DFT results

We ran SevenNet-0 (machine-learned potential) on IrCoNi2Si8 in Cm and found that its enthalpy of formation is -0.43 eV/atom. When BiIO2Th2 in P4mm, no. 99 is calculated with GGA-PBEsol, the incompressibility is 69 GPa. We ran SevenNet-0+D3(BJ) (machine-learned potential) on CdKSb in P4/nmm, no. 129 and found that its softest optical mode frequency at q = 0 (negative if unstable) is 33.80 1/cm. When Cu5Ni3 in P2/m, no. 10 ((010) biaxial strain, ε = +1.5%) is calculated with GGA-PBE, the volume is 11.7 Å3/atom. As measured, ThRh3 (Pm-3m) has a formation enthalpy of -321.7 kJ/mol (cubic, 298 K). When ThRh3 in Pm-3m is calculated with SevenNet-0 (machine-learned potential), the enthalpy of formation is -0.73 eV/atom. When PdNi6 in Immm is calculated with PET-OMat-S (machine-learned potential), the enthalpy of formation is 0.02 eV/atom. When BrPbS2Sb in C2/m, no. 12 (+1% uniaxial deformation along [100]) is calculated with WC, the average electron effective mass is 0.29 mₑ. We ran GGA-PBE on B2HgO6Sr2 in R-3m, no. 166 (using the Ba2HgB2O6 cell parameters) and found that its calculated band gap is 0.84 eV.